Computed values

| crystal | space group | system | method | remark | result |
|---|---|---|---|---|---|
| cubic antiperovskite SnCa₃O | - | bismuth on the tin site, 12.5% Bi | HSE06 | doubtful | total spin magnetic moment of the cell 0.262 Bohr magnetons; maximum site-projected spin moment 0.006 Bohr magnetons |
| MgCr5Se8 | I-4m2 | S substituting for Se (next to 4 Cr), 1 in 16 | MVS | - | density of states within about 0.4 eV of the Fermi energy 0.293 states/eV per atom; spin polarization ratio near the Fermi energy 99.95 %; total spin magnetic moment of the cell 32 Bohr magnetons; maximum site-projected spin moment 3.745 Bohr magnetons |
| Bi₂AgF₈ (110) | C2/m | 3.5 Å film | LDA | doubtful: it includes the strain energy of another functional's geometry | surface formation energy 0.41 J/m^2 |
| Zn₂Ta₃N | P4₁32 | - | SevenNet-0 (machine-learned potential) | - | volume per atom 14.2 Å^3/atom |